First-principles data

[r²SCAN+U] BiCr2O6Y in R3: average Bader charge of Y = 2.25 e, average Bader charge of Bi = 1.96 e, average Bader charge of Cr = 1.86 e, average Bader charge of O = -1.32 e
[DFT (r2SCAN)] ordered Zr0.5Ti1.5Mo in P4/mmm: CIELAB lightness = 80, a* = 1, b* (CIELAB color) = 3, C*ab = 3
[DFT (r2SCAN)] Y8Pt in P-62m: number of electrons in occupied 4d states per Y atom = 2.1, barycentre of the filled part of the Y 4d band referenced to the Fermi energy = -0.98 eV, number of electrons in occupied 5d states per Pt atom = 9.0, barycentre of the filled part of the Pt 5d band referenced to the Fermi energy = -3.62 eV
[DFT (r2SCAN)] In2LaNi in Cmcm: ρ × λ (worst axis) = 22.6 ×10⁻¹⁶ Ω m²
[hybrid DFT (HSE06)] AsO3Tl in P-31c: computed band-gap energy = 3.0 eV
[r²SCAN+U] Rb2TlFeF6 in P21/c: hole effective mass along the b axis = 1.4 m_0, hole effective mass at 2 degrees from the crystallographic c direction = 1.4 m_0, effective mass of holes at 2° to the bc-plane normal = 1.7 m_0
[DFT (r2SCAN)] AlBaGa in P4/nmm: average Bader charge of Ba = 1.08 e, average Bader charge of Ga = -1.51 e, average Bader charge of Al = 0.43 e
[DFT (r2SCAN)] CaRh2Bi2 in P21/m: electric field gradient Vzz at Ca = 2.26 ×10²¹ V/m², Ca quadrupolar asymmetry parameter ηQ = 0.98, magnitude of CQ(Ca) = 2.23 MHz, highest Ca NQR frequency = 0.428 MHz
[DFT (r2SCAN)] Al5HfRh in P4/mmm: number of electrons in occupied 5d states per Hf atom = 3.5, barycentre of the filled part of the Hf 5d band referenced to the Fermi energy = -2.89 eV, number of electrons in occupied 4d states per Rh atom = 8.6, barycentre of the filled part of the Rh 4d band referenced to the Fermi energy = -3.79 eV, number of electrons in occupied 3p states per Al atom = 2.1, barycentre of the filled part of the Al 3p band referenced to the Fermi energy = -4.04 eV
[r²SCAN+U] CeCl5Y in P2_1/m: nearest-neighbour bond length d(Y–Cl) = 2.73 Å, nearest-neighbour bond length d(Ce–Cl) = 2.87 Å
[DFT (r2SCAN)] Cu2HgGeTeS3 in Cm: average Bader charge of Cu = 0.48 e, average Bader charge of Hg = 0.46 e, average Bader charge of Ge = 1.09 e, average Bader charge of Te = -0.21 e, average Bader charge of S = -0.77 e
[r²SCAN+U+rVV10] NaMnIBr2 in P21/m: mean atomic volume = 30 A^3/atom
[DFT (r2SCAN)] KO8OsP2 in R-3: electric field gradient Vzz at K = 2.58 ×10²¹ V/m², K quadrupolar asymmetry parameter ηQ = 0.01, magnitude of CQ(K) = 3.77 MHz, highest K NQR frequency = 1.88 MHz, electric field gradient Vzz at P = -5.90 ×10²¹ V/m², P quadrupolar asymmetry parameter ηQ = 0.01
[DFT (r2SCAN)] Ag5O4PTe in P4/nmm: average volume of silver atoms by Bader partitioning = 19.5 Å³, average volume of phosphorus atoms by Bader partitioning = 2.8 Å³, average volume of oxygen atoms by Bader partitioning = 13.1 Å³, average volume of tellurium atoms by Bader partitioning = 27.2 Å³
[DFT (r2SCAN)] LiTlSiF6 in P312: number of electrons in occupied 6s states per Tl atom = 1.9, Tl 6s-band center vs. VBM (occupied states) = -1.19 eV, number of electrons in occupied 6p states per Tl atom = 0.3, Tl 6p-band center vs. VBM (occupied states) = -3.45 eV, number of electrons in occupied 3p states per Si atom = 0.7, Si 3p-band center vs. VBM (occupied states) = -5.21 eV
[DFT (r2SCAN)] BaZn2Si2O7 in Cmcm: VB1–VB2 splitting = 0.13 eV
[DFT (r2SCAN)] B4Ir3Rh2Y2 in Fmmm: mean atomic volume = 14 A^3/atom
[r²SCAN+rVV10] ScTe2Tl in R-3m: VB1–VB2 splitting = 0.93 eV
[DFT (r2SCAN)] BaRh2Sb2 in P4/nmm: nearest-neighbour bond length d(Rh–Sb) = 2.66 Å, nearest-neighbour bond length d(Ba–Rh) = 3.53 Å
[DFT (r2SCAN)] N4UZr3 in P2/c: formation energy per atom = -1.8 eV atom⁻¹
[DFT (r2SCAN)] filled skutterudite Fe4LaSb12: electric field gradient Vzz at La = 0.00 ×10²¹ V/m², electric field gradient Vzz at Fe = 4.01 ×10²¹ V/m², Fe quadrupolar asymmetry parameter ηQ = 0.00, electric field gradient Vzz at Sb = -17.9 ×10²¹ V/m², Sb quadrupolar asymmetry parameter ηQ = 0.39, magnitude of CQ(Sb) = 235 MHz
[r²SCAN+U shifted to the HSE06 gap] CrO5Y2 in Pnma: refractive index at 589 nm for light polarized along a = 2.05, RI at 589 nm (along b) = 2.06, index of refraction along c at a wavelength of 589 nm = 2.07
[DFT (r2SCAN)] Bi2O7Y2 in P2_1: average Bader charge of Y = 2.26 e, average Bader charge of Bi = 2.25 e, average Bader charge of O = -1.29 e
[DFT (r2SCAN)] CoIrMgTa in F-43m: number of electrons in occupied 5d states per Ta atom = 4.1, barycentre of the filled part of the Ta 5d band referenced to the Fermi energy = -3.22 eV, number of electrons in occupied 3d states per Co atom = 7.8, barycentre of the filled part of the Co 3d band referenced to the Fermi energy = -2.34 eV, number of electrons in occupied 5d states per Ir atom = 8.1, barycentre of the filled part of the Ir 5d band referenced to the Fermi energy = -3.62 eV